First-principles data

A neutral missing Ga atom (VGa) in a sheet of GaSF (48 atoms per supercell) was studied in DFT (PBEsol) (remark: doubtful), where its calculated widest gap near the Fermi level equals 1.929 eV. Within hybrid DFT (HSE06), a neutral Fe-on-Pt antisite (next to 11 Fe and 1 Mn) in MnFe8Pt2Pd [Pm] (24-atom cell, from the pure elements) (remark: not the ground state; doubtful: it includes the strain energy of another functional's geometry) is found to have a defect formation energy of 1.15 eV. Within DFT (PBEsol), a neutral missing Au atom (VAu) in Sc-Ir-Au compound ScIrAu2 [P4/mmm, tetragonal] (32-atom host supercell, chemical potentials taken from the elemental phases) is found to have a defect formation energy of 1.73 eV. Within HISS, the (001) surface plane of gold indium antimonide (Au6In3Sb2) [P21/c, monoclinic] (slab thickness = 4.9 Å) (remark: doubtful: the cells may differ in a second way, such as a distortion that only some of them made, so their differences needn't come from the stated change) is found to have a work function of 4.51 eV. The (010) surface of Sc3Mn2PdGe3 [Amm2] (5.6 Å film) was studied in DFT (PBEsol) (remark: not the ground state), where its density of states within about 0.2 eV of the Fermi level equals 0.903 states/eV per atom, its spin polarisation near the Fermi level equals -8.58 % and its largest spin moment on one atom equals 3.213 μB. Within BEEF-vdW, the (11-20) surface plane of Ru-Co-Ni compound RuCoNi2 [P-6m2, hexagonal] (slab thickness = 6.4 Å) (remark: doubtful: it includes the strain energy of another functional's geometry) is found to have a surface energy of 2.40 J/m2. Within DFT (LDA), Po2Bi2S [R-3m, rhombohedral] is found to have a volume of 31.5 Å³/atom. Within DFT (PBEsol), the (100) surface of Zn4STe3 [I-42m] (5.9 Å film) is found to have an electron affinity of 4.18 eV.